Computed values

r2SCAN+rVV10//rev-vdW-DF2 gives (CH₃)₂NNH₂(ads) → N(CH₃)₂(ads) + NH₂(ads) on ethylbenzene-precovered Ru(0001) (1.3 PhEt per nm²) (1.59 nm² cell, PhEt: ethylbenzene) (remark: the same calculation in rev-vdW-DF2 missed its lab check on clean surfaces' barriers; the clean surface's cell may differ in width) a change in transition-state energy from the clean surface, with both energies relative to the gas of 0.42 eV. optB88-vdW//rev-vdW-DF2 predicts that the reaction dmap* → CH3N(CH3)CH2C(CH3)O* + H* on Al/Ni-terminated NiAl(110) precovered with 2.4 dmap per nm² (1.64 nm² cell, dmap: 1-dimethylamino-2-propoxide) (remark: the same calculation in rev-vdW-DF2 missed its lab check on clean surfaces' barriers; the layer has a lower arrangement that the search missed; the layer rearranges into a higher form than its reference, and a lower one may exist; it binds differently on the clean surface; the clean surface's cell may differ in width) has a change in transition-state energy from the clean surface, with both energies relative to the gas of 0.79 eV. r2SCAN+rVV10//rev-vdW-DF2 gives the reaction MoH2Cp2* → MoHCp2* + H* on Si-terminated tetragonal MoSi2(112) precovered with 7.3 H per nm² (lateral cell area: 1.65 nm²) (remark: the same calculation in rev-vdW-DF2 missed its lab check on clean surfaces' barriers; the surface itself rearranges; the clean surface was searched harder than the layer; the clean surface's value is doubtful) a change in transition-state energy from the clean surface, with both energies relative to the gas of 0.20 eV. r2SCAN+rVV10//rev-vdW-DF2 gives the reaction Si2H6* → 2 SiH3* on Si-terminated CoSi2(111) precovered with 2.7 (Cp) per nm² (1.49 nm² cell) (remark: the same calculation in rev-vdW-DF2 missed its lab check on clean surfaces' barriers; the barrier may be far too high, as the path may not begin at the reactant's lowest pose; the layer rearranges into a higher form than its reference, and a lower one may exist; the search may have missed a lower arrangement of the layer; the clean surface's cell may differ in width) a change in transition-state energy from the clean surface, with both energies relative to the gas of 1.27 eV. r2SCAN+rVV10//rev-vdW-DF2 gives the dissociation of adsorbed CH into C and H adatoms on Rh(211) with 5.6 preadsorbed C atoms per nm² (lateral cell area: 1.07 nm²) (remark: the same calculation in rev-vdW-DF2 missed its lab check on clean surfaces' barriers; the layer has a lower arrangement that the search missed; the surface itself rearranges; counts from the reactant's rearranged layer; the slab's lower magnetic state isn't used) a change in transition-state energy from the clean surface, with both energies relative to the gas of 0.74 eV. rev-vdW-DF2 gives SiH$_{2}$I$_{2}$(ads) → SiHI$_{2}$(ads) + H(ads) over I-precovered (5.1 per nm²) Ru/Si-terminated RuSi(110) of the CsCl type (lateral cell area: 0.97 nm²) (remark: this method missed its lab check on clean surfaces' barriers; it binds differently on the clean surface; the clean surface's value is doubtful) a change in transition-state energy from the clean surface, with both energies relative to the gas of 1.66 eV. optB88-vdW//rev-vdW-DF2 gives the reaction MoCp2Cl2* → Mo(cyclo[CCHCHCHCH])CpCl2* + H* on Mo(110) precovered with 14.3 Al per nm² (1.75 nm² cell) (remark: the same calculation in rev-vdW-DF2 missed its lab check on clean surfaces' barriers; it binds differently on the clean surface) a change in transition-state energy from the clean surface, with both energies relative to the gas of 1.26 eV. RPBE//rev-vdW-DF2 gives the reaction N2H4* → 2 NH2* on Ir(111) precovered with 1.9 (Cp) per nm² (1.61 nm² cell) (remark: the layer has a lower arrangement that the search missed; the clean surface's cell may differ in width) a change in transition-state energy from the clean surface, with both energies relative to the gas of 0.65 eV. RPBE//rev-vdW-DF2 predicts that the dissociation of SiH$_{2}$I$_{2}$* into SiH$_{2}$I* and I* on the Si-terminated Mo$_{3}$Si(110) surface precovered with 8.9 Si atoms/nm² (lateral cell area: 1.35 nm²) (remark: DFT didn't follow the whole path; it binds differently on the clean surface) has a change in transition-state energy from the clean surface, with both energies relative to the gas of 1.59 eV. r2SCAN+rVV10//rev-vdW-DF2 gives the surface reaction Si$_{3}$H$_{8}$* → SiH$_{3}$SiHSiH$_{3}$* + H* on silicon-terminated TaSi$_{2}$(10$\bar{1}$2) precovered with 7.9 CH$_{3}$O/nm² (lateral cell area: 1.53 nm²) (remark: the same calculation in rev-vdW-DF2 missed its lab check on clean surfaces' barriers; the layer has a lower arrangement that the search missed; the surface itself rearranges; counts from the reactant's rearranged layer; the top may be too high, as its layer is in a higher form than the reactant's; the search may have missed a lower arrangement of the layer; may include a further rebuilding of the surface; getting through the layer probably has a higher barrier; only an estimate, as no saddle converged; it binds differently on the clean surface; further bonds break past the saddle) a change in transition-state energy from the clean surface, with both energies relative to the gas of 2.00 eV. r2SCAN+rVV10//rev-vdW-DF2 predicts that the surface step SiH$_{3}$N(CH$_{3}$)$_{2}$* → N(CH$_{3}$)$_{2}$* + SiH$_{3}$* on Si-terminated tetragonal WSi$_{2}$(112) with a preadsorbed CH$_{3}$ coverage of 4.8 nm⁻² (lateral cell area: 1.24 nm²) (remark: the same calculation in rev-vdW-DF2 missed its lab check on clean surfaces' barriers; the layer rearranges into a higher form than its reference, and a lower one may exist; it binds differently on the clean surface) has a change in transition-state energy from the clean surface, with both energies relative to the gas of 1.47 eV. RPBE//rev-vdW-DF2 predicts that the RhF$_{6}$* → RhF$_{5}$* + F* step on RhSi(011) with Si termination, MnP prototype, axes b < a < c, and 7.6 Cl per nm² preadsorbed (lateral cell area: 1.58 nm²) (remark: the layer rearranges into a higher form than its reference, and a lower one may exist) has a change in transition-state energy from the clean surface, with both energies relative to the gas of 3.04 eV. r2SCAN+rVV10//rev-vdW-DF2 gives the reaction Ti(cyclo[CCHCHCHCH])* → Ti* + cyclo[CCHCHCHCH]* on Al-terminated γ-TiAl(110) precovered with 15.3 Al per nm² (1.37 nm² cell) (remark: the same calculation in rev-vdW-DF2 missed its lab check on clean surfaces' barriers; the barrier may be far too high, as the path may not begin at the reactant's lowest pose; the energy of spin polarization is rev-vdW-DF2's; only an estimate, as no saddle converged; the slab's lower magnetic state isn't used) a change in transition-state energy from the clean surface, with both energies relative to the gas of -0.86 eV. r2SCAN+rVV10//rev-vdW-DF2 gives the reaction HI* → H* + I* on Si-terminated NbSi2(10-12) precovered with 7.8 F per nm² (1.53 nm² cell) (remark: the same calculation in rev-vdW-DF2 missed its lab check on clean surfaces' barriers; the layer has a lower arrangement that the search missed; the barrier may be too high, as the path starts above the reactants' lowest state; the surface itself rearranges; counts from the reactant's rearranged layer; the top may be too high, as its layer is in a higher form than the reactant's) a change in transition-state energy from the clean surface, with both energies relative to the gas of 0.74 eV. optB88-vdW//rev-vdW-DF2 predicts that the reaction HCl* → Cl* + H* on Al/Ir-terminated IrAl(110) precovered with 7.8 Cl per nm² (1.02 nm² cell) (remark: the same calculation in rev-vdW-DF2 missed its lab check on clean surfaces' barriers; the barrier may be too high, as the path starts above the reactants' lowest state; the layer rearranges into a higher form than its reference, and a lower one may exist; the clean surface's value is doubtful) has a change in transition-state energy from the clean surface, with both energies relative to the gas of 0.89 eV. r2SCAN+rVV10//rev-vdW-DF2 gives the reaction Ni(dmap)2* → Ni(dmap)* + dmap* on Ni/Si-terminated NiSi(111) precovered with 2.6 H per nm² (1.54 nm² cell, dmap: 1-dimethylamino-2-propoxide) (remark: the same calculation in rev-vdW-DF2 missed its lab check on clean surfaces' barriers; the clean surface was searched harder than the layer) a change in transition-state energy from the clean surface, with both energies relative to the gas of 0.89 eV.